According to DFT (PBEsol), TaVO₅ (P2₁/m) ((001) in-plane biaxial strain of +2.4%, no out-of-plane cell relaxation) has a hole effective mass mh* harmonically averaged over directions of 2.397 m_0 and a ⟨σ∥⟩ (tension positive) of 6.552 GPa.
According to DFT (PBEsol), Be3ZnO3S (Pm) (remark: doubtful) has a hole effective mass mh* harmonically averaged over directions of 0.579 m_0.
At the rev-vdW-DF2 level, Cs2RbYF6 (Fm-3m) (remark: doubtful) shows a hole effective mass mh* harmonically averaged over directions of 1.502 m_0.
According to PBE+D3(BJ), In2PCl (R3m) (remark: doubtful) has a hole effective mass mh* harmonically averaged over directions of 1.114 m_0.
According to optB88-vdW, Na4Br3Cl (Pm-3m) has a hole effective mass mh* harmonically averaged over directions of 1.066 m_0.
At the SCAN level, ferroelectric LiNbO₃ shows a hole effective mass mh* harmonically averaged over directions of 1.934 m_0.
According to DFT (PBE), SiC₇ (P-43m) has a hole effective mass mh* harmonically averaged over directions of 0.417 m_0.
According to DFT-LDA, Mo2TeS3 (Cm) (+3% uniaxial strain along [001]) has a hole effective mass mh* harmonically averaged over directions of 0.798 m_0.
At the optB88-vdW level, Rb5Cl3Br2 (Immm) (remark: doubtful) shows a hole effective mass mh* harmonically averaged over directions of 1.918 m_0.
According to rev-vdW-DF2, alpha-PbO (P4/nmm) (remark: doubtful) has a hole effective mass mh* harmonically averaged over directions of 2.500 m_0.
According to DFT (PBE), Ge₃Si₃N₈ (P-6) (ε_biax = +1.5% in the (0001) plane) (remark: doubtful) has a hole effective mass mh* harmonically averaged over directions of 2.587 m_0.
At the PBE+U level, Ba₂SrTi₃O₉ (Cm) (remark: doubtful) shows a hole effective mass mh* harmonically averaged over directions of 1.146 m_0.